At the r2SCAN level, a Gd_Ga center in zinc-blende gallium monoarsenide (space group F-43m) (neutral charge state) shows a distance of the gadolinium atom from its nominal lattice position of 0.00 Å.